Calculations on a terbium-for-hafnium substitution in Hf2ON2 in P1 (under growth conditions most conducive to the defect, on the 1a site at (0.3, 0.04, 0.75)) with r²SCAN with HSE06 band edges (remark: further charges may be stable) yield a formation energy with Fermi level at valence band top (charge 0) of 2.53 eV and a formation energy with Fermi level at valence band top (charge -1) of 2.94 eV. Calculations on a (110)-oriented surface of La4SnBi2 in I-42d (Sn-terminated, with La beneath and, on the other side, La-terminated, with Bi beneath) with r²SCAN+rVV10 yield a mean surface energy of 1.01 J/m² and a mean tensile surface stress averaged over directions of 0.3 N/m. Calculations on the (110) surface of Sr4Fe3RuO12 in P4/mmm (ending in Fe3RuO8 over Sr4O4) with DFT-r2SCAN yield a work function of 5.8 eV. Calculations on an interstitial hydrogen atom in Sr2GaSiP in P2_1/m (at the chemical potential limit most favorable to the defect) with r²SCAN+rVV10 with HSE06 band edges yield a formation energy with Fermi level at valence band top (charge +1) of 0.67 eV and a formation energy with Fermi level at valence band top (charge -1) of 1.27 eV. Calculations on the fluorine vacancy in SrAlF5 in P2_1/c (on the 4e position, fractional coordinates 0.22, 0.61, 0.85) with r²SCAN with HSE06 band edges yield a zero phonon line (hole capture at charge 0) of 7.67 eV, a relaxation energy (hole capture at charge 0) of 2.51 eV, a mean phonon energy (hole capture at charge 0) of 49 meV, a lower bound on the Huang Rhys factor (hole capture at charge 0) of 50.8, a classical barrier to nonradiative capture (hole capture at charge 0) of 2.66 eV and an emission peak if radiative (hole capture at charge 0) of 5.16 eV. With DFT-HSE06, we obtain for a (001)-oriented surface of LuRu3O9 in P2_1/m (terminated by 2 O, with 2 O and Ru2O beneath, from the bulk band edges) an ionization energy of 7.7 eV. Calculations on a (100)-oriented surface of Ba2ZnSe3 in Pnma (terminated by half a layer of Ba, with Se beneath, from the bulk band edges) with DFT-HSE06 yield an electron affinity of 2.3 eV. Calculations on the (001) surface of Mg7In in I4/mmm (ending in MgIn over 2 Mg and, on the other side, ending in 2 Mg over 2 Mg and 2 Mg) with DFT-r2SCAN yield a mean surface energy of 0.77 J/m² and a mean tensile surface stress averaged over directions of 0.9 N/m.